Simulation summary

Within CHGNet 0.3.0 (machine-learned potential), the Ni-Au-In compound Ni4AuIn (space group C2/m, No. 12) (at 2.5 GPa) (remark: doubtful: it relaxed to a cell whose proportions differ from the given one's by over 8%) is found to have an atomic volume of 13.4 Å3/atom.
Ba5Bi2OSe (space group P4/mmm, No. 123) was studied in GGA-PBEsol, where its elastic stiffness constant C13 equals 19.66 GPa, its elastic stiffness constant C33 equals 66.61 GPa, its elastic stiffness constant C44 equals 16.14 GPa, its polycrystalline Poisson's ratio ν (Hill average) equals 0.262, its polycrystalline longitudinal sound velocity equals 3.233 km s⁻¹ and its aggregate shear-wave velocity V_S equals 1.837 km s⁻¹.
C5H5Cl3Zr (space group P21/m, No. 11) (at 1.5 GPa) was studied in LDA, where its computed electronic band gap equals 3.23 eV.
the Co-Zn-Ga compound Co4ZnGa3 (space group P4/mmm, No. 123) was studied in HSE, where its softest optical mode frequency at q = 0 (negative if unstable) equals 103.6 1/cm.